crystal & space group & case & theory & remark & top zone-centre optical mode [cm-1] \\
\hline
Mg2C3 & C2/m & biaxially strained by +3% in the (100) plane & DFT (LDA) & without LO-TO splitting & 1741 \\
Na2ZnSiTe4 & I-4 & - & DFT (PBEsol) & without LO-TO splitting & 354 \\